Simulation summary

SnPb4SSe4 (space group I4/m, No. 87) was studied in PET-MAD-S 1.6 (machine-learned potential), where its ΔH_f equals -0.63 eV/atom.
Within r2SCAN, a (11-20)-oriented surface of Mg-Rh-Pd-Au compound Mg4RhPd2Au (space group R-3m, No. 166) (8.9 Å film) is found to have an average distance from each atom to its closest neighbor of 2.666 Å, an extent of the slab's atomic coordinates along the surface normal of 7.111 Å and a shortest nearest-neighbor distance of 2.604 Å.
A (10-10)-oriented surface of Ba-Ni-Ga compound BaNiGa2 (space group R-3m, No. 166) (6.0 Å film) was studied in PBEsol, where its work function φ equals 3.24 eV.
the barium arsenide BaAs3 (space group P21/c, No. 14) was studied in PBEsol+D3(BJ), where its calculated lowest direct band-gap energy E_dir equals 1.173 eV.
The H_{O} defect (4-fold site) in wolframite-type VInO4 (1 in 32) was studied in mBEEF (remark: doubtful: it includes the strain energy of another functional's geometry), where its energy of substitution equals 3.01 eV.
Within HSE06, a (100)-oriented surface of lithium platinum fluoride Li2PtF6 (space group P42/mnm, No. 136) (7.0 Å film) is found to have a calculated lowest direct band-gap energy E_dir of 0.359 eV.
Within r2SCAN, a (010)-oriented surface of Sr-Zn-Ga compound SrZnGa2 (space group Cmcm, No. 63) (10.6 Å film) (remark: doubtful) is found to have a D(E) averaged from about 0.2 eV below to about 0.2 eV above E_F of 0.327 states/eV per atom.
the gallium telluride Ga2Te5 (space group Cmc21, No. 36) was studied in HISS (remark: doubtful), where its directionally averaged hole effective mass (harmonic mean) equals 0.450 m₀.
The Cd_{Mn} defect in Mn-Ni compound MnNi3 (space group P63/mmc, No. 194) (1 in 6) was studied in r2SCAN+rVV10, where its energy of substitution equals 1.51 eV.
the titanium iron silicide TiFeSi (space group Pnma, No. 62) was studied in PBEsol, where its minimum optical phonon frequency ω_min at the Γ point (imaginary modes negative) equals 125.1 1/cm.
The (001) surface of Zr3CoBi (space group P21/m) (13.9 Å film) was studied in HSE06 (remark: doubtful: it includes the strain energy of another functional's geometry), where its surface energy per unit area equals 1.24 J/m^2.
Within MEAM (force field), Ni5Cu (space group P4/mmm) is found to have a cell volume per atom of 11.1 Å^3/atom.